DFT results

Crystal & Space group & Case & Theory & Remark & Average electron effective mass [mₑ] \\
\hline
ordered Cs0.5Rb0.5Te0.5Se0.5 & P3m1, No. 156 & - & vdW-DF-cx & - & 0.26 \\
Ir2As3N & P21, No. 4 & - & r2SCAN & - & 0.36 \\
AlGa3Ge4O14 & P1 & - & r2SCAN & - & 0.33 \\
CB4Cl6O & R3m, No. 160 & sheared by +4.5% between the [0001] and [11-20] axes & r2SCAN+D3(BJ) & doubtful: the result may have an error that comes from the set-up or the analysis & 2.88 \\
Y2ScAlN4 & C2/m & - & LAK & - & 0.30 \\
PbCd2SSe2 & Cm, No. 8 & same cell size and shape as HgCd2SSe2 & HSE06 & - & 0.52 \\
C10H10At2N2Pd & C2/m, No. 12 & - & r2SCAN+SOC & doubtful & 0.48 \\
Lu3YO6 & R-3 & - & PBEsol & - & 0.41 \\
C12H12S4 & P21/c, No. 14 & at 4 GPa & r2SCAN+D3(BJ) & - & 5.32 \\
C4H9NO4Se & Pc & +0.8% biaxial strain in the (001) plane & r2SCAN+D3(BJ) & doubtful: the cell may not be fully relaxed & 2.45 \\
potassium niobate (KNbO3) & P4mm, No. 99 & +1% isotropic strain within the (110) plane & r2SCAN & doubtful & 0.44 \\
Li2CuTaSe2S2 & Fmm2, No. 42 & - & r2SCAN & - & 0.59 \\